Computed values

When the reaction O-H* + HfCpCl3 → O-Hf(C5H5)Cl2* + HCl (HfCpCl3 = trichloro(cyclopentadienyl)hafnium) at a full inhibitor layer of butanethiol (bound by BuSH + OH* → C4H9S* + H2O; 3.3 per nm²) on non-crystalline HfO2 with 6.7 surface OH groups per square nanometer (1.19 nm² supercell) is calculated with ωB97M-V//r2SCAN+rVV10 (remark: not checked against measurements; one patch of a glass that a learned potential made), the overall energy change of reaction from isolated reactants to isolated products is -0.58 eV.